Compound; System; Theory; Remark; Result
adsorbed CHC on Rh(111) with preadsorbed N at 6.0 atoms/nm²; 1.01 nm² cell; optB88-vdW//rev-vdW-DF2; "the same calculation in rev-vdW-DF2 missed its lab check on clean surfaces; the layer has a lower arrangement that the search missed"; "energy of formation from CH4(g) and H2(g) 3.39 eV; shift in adsorption energy vs. the clean surface (positive if weaker) 0.82 eV"
CHCHCCHCCH on Ir(100); -; rev-vdW-DF2; this method missed its lab check; energy of formation from CH4(g) and H2(g) 4.42 eV
CH2CH adsorbed on the Al-terminated NiAl(100) surface; -; optB88-vdW//rev-vdW-DF2; the same calculation in rev-vdW-DF2 missed its lab check; energy of formation from CH4(g) and H2(g) 1.12 eV
CH3CHOH adsorbed on Ru(0001) precovered with 2.9 tmm per nm²; 1.02 nm² cell, tmm: trimethylenemethane; rev-vdW-DF2; this method missed its lab check on clean surfaces; "formation energy (gas-phase references: CH4, H2O, H2) 2.25 eV; shift in adsorption energy vs. the clean surface (positive if weaker) 1.02 eV"
N(CH3)2-precovered Mo(110) (4.5 N(CH3)2 per nm²) with adsorbed CH2CH2OH; 1.12 nm² cell; optB88-vdW//rev-vdW-DF2; "the same calculation in rev-vdW-DF2 missed its lab check on clean surfaces; the layer rearranges into a higher form than its reference, and a lower one may exist"; "formation energy (gas-phase references: CH4, H2O, H2) 1.84 eV; shift in adsorption energy vs. the clean surface (positive if weaker) 0.95 eV"